r2SCAN+U gives CoFe$_{10}$Mg$_4$O$_{20}$ (space group C2/c, no. 15) a net magnetic moment μ of 0.1 μB per atom.
r2SCAN+rVV10 predicts that AuSb$_5$Ti$_3$ (space group P6$_3$/mcm, no. 193) (remark: the magnetic order is undecided) has a net magnetic moment μ of 0.1 μB per atom.
DFT (r2SCAN) gives Al$_{12}$O$_{33}$W$_5$ (space group R$\bar{3}$c, no. 167) a cell volume per atom of 9 Å^3/atom.
DFT (r2SCAN) predicts that CoSi (space group P2$_1$/c, no. 14) has a computed bandgap of 0.0 eV.
r2SCAN+U gives Ca2NiMoO6 (space group C2/m) a net magnetic moment μ of 0.0 μB per atom.
diffusion Monte Carlo on cohesion (with LDA's fixed nodes, against r2SCAN) predicts that Cl$_3$Rb$_4$Si (space group I$\bar{4}$3m, no. 217) has a DMC correction to the cohesive energy of 0.09 eV atom⁻¹.
r2SCAN+U gives AgF$_6$NiRb(110) (space group F$\bar{4}$3m, no. 216) a surface formation energy of 0.7 J/m².
DFT-PBEsol gives As$_2$CoPd$_9$Tl$_2$ (space group Cmm2, no. 35) a computed bandgap of 0.0 eV.
r2SCAN+U predicts that CoRuO4 (space group I41md) has a bulk elastic modulus of 255 GPa.
r2SCAN+U gives O$_6$Ru$_2$Ti (space group P4$_2$/mnm, no. 136) an elastic shear modulus of 104 GPa and a modulus of elasticity in tension of 275 GPa.
r2SCAN+rVV10 predicts that As$_2$NiTi (space group P$\bar{3}$m1, no. 164) has a cell volume per atom of 15 Å^3/atom.
DFT-PBEsol gives PdV$_2$Zn (space group P4/mmm, no. 123) a volumetric mass density of 8.54 g/cc, an energy relative to competing phases of 159 meV/atom and a total DOS at the Fermi energy of 1.03 per eV per atom.